According to r²SCAN, the (110) surface of Zr2TiNbN4 (P4mm) (6.7 Å film) has a surface energy γ of 1.44 J m⁻². At the PBEsol level, the (1 0 0) facet of matlockite-type BaFI (11.5 Å film) shows a calculated band gap E_g of 3.66 eV. According to PBEsol, a slab model of the (100) surface of Au1 Ba1 Ni1 Sn2 (about 9 Å thick (on the ordered crystal's own axes)) has a workfunction of 3.72 eV. At the r²SCAN level, a Bi_Zr center in O3 Sr1 Zr1 (Pnma, orthorhombic) (1 in 8) (remark: doubtful: the moment doesn't fit the electron count, so bands are partly filled on this k-mesh) shows a calculated widest gap in the density of states around E_F of 1.729 eV and a calculated HOMO-LUMO energy gap ΔE_HL of 0.000 eV. At the PBEsol level, an Au_Ni center (site 6 of 6) in Al1 Cu7 Ni6 (Amm2, orthorhombic) (16.7% Au) shows a lattice parameter a of 4.126 Å, a b lattice parameter of 2.605 Å, a c-axis length of 30.20 Å, an average distance from the impurity site to the 12 nearest atoms of 2.633 Å and an atomic volume change ΔΩ/Ω_0 of 5.242 %. At the BEEF-vdW level, a neutral V_Pt center (site 4 of 5) in Pd1 Pt14 W1 (P4/mmm, tetragonal) (32-atom cell, from the pure elements) shows a ΔE_f of 1.11 eV. At the r²SCAN level, the (010) surface of TiMo (Pmmn) (4.7 Å film) shows a workfunction of 3.58 eV. At the r²SCAN level, the (112̄0) facet of Sb4 Te3 (R3̄m, rhombohedral) (8.6 Å film) shows a surface energy γ of 0.36 J m⁻². At the PBEsol level, Al substituting for Ge in GeSi4 (I41/amd) (1 in 10) shows an energy of substitution of 0.97 eV. At the TM level, a neutral Ta vacancy in TiTaB3 (Cmcm) (50-atom cell) shows a D(E) averaged from about 0.4 eV below to about 0.4 eV above E_F of 0.216 states/eV per atom. At the r²SCAN+SOC level, the (0 0 1) facet of Lu1 Pb2 (I4/mmm, tetragonal) (11.0 Å film) shows a calculated band gap E_g of 0.00 eV. According to SOGGA, a slab model of the (101̄0) surface of Cr1 I6 Li1 Rb2 (about 14 Å thick (on the ordered crystal's own axes), with Br for the outermost I) has an ionization energy of 5.09 eV.